Within r2SCAN with the gap of HSE06, with independent particles, Ba6Pb10Zr5O16S10 (space group I4/mmm) is found to have an imaginary part of the film's refractive index at 365 nm of 2.07 and a n (film, λ = 365 nm) of 3.74.
RbBa2HfO4F (space group I4/mcm) was studied in G0W0 with spin-orbit coupling, where its calculated energy band gap equals 6.3 eV.